Crystal; Space group; Theory; Result
RaLa2CoS5; I4/mcm; r2SCAN; "electrons per atom (filled shells, La 5d) 1.8; electrons per atom (filled shells, La 4f) 0.2; band centre from the valence band top (filled shells, La 4f) -1.63 eV; electrons per atom (filled shells, Co 3d) 7.4; band centre from the valence band top (filled shells, Co 3d) -2.36 eV; electrons per atom (filled shells, S 3p) 4.9"
ZrNb4Mo; C2/m; r2SCAN; "states at the Fermi level per eV per atom of its element (Zr 4d) 0.90; states at the Fermi level per eV per atom of its element (Nb 4d) 1.14; states at the Fermi level per eV per atom of its element (Mo 4d) 0.70"
MoFe2 Laves phase; P63/mmc; r2SCAN; net moment 1.79 μB per atom
Ta2Mo; P4/mmm; r2SCAN; "electrons per atom (filled shells, Ta 5d) 3.9; band centre from the Fermi level (filled shells, Ta 5d) -1.91 eV; electrons per atom (filled shells, Mo 4d) 5.3; band centre from the Fermi level (filled shells, Mo 4d) -1.96 eV"
Ba2NiTcO6; R-3m; r²SCAN+U; site moments (Ni) 1.68 μB
FeCoP2; Pmc21; r2SCAN; "elastic constant (C44) 153 GPa; elastic constant (C55) 140 GPa; elastic constant (C66) 151 GPa"
YFe; P63/mmc; r²SCAN+rVV10; "permittivity at 633 nm (ε1) 2.4; permittivity at 633 nm (ε2) 17"
LaPdGe; P-6m2; r2SCAN; "states at the Fermi level per eV per atom of its element (La 5d) 0.68; states at the Fermi level per eV per atom of its element (La 4f) 0.099; states at the Fermi level per eV per atom of its element (Pd 4d) 0.30; states at the Fermi level per eV per atom of its element (Ge 4s) 0.016; states at the Fermi level per eV per atom of its element (Ge 4p) 0.81"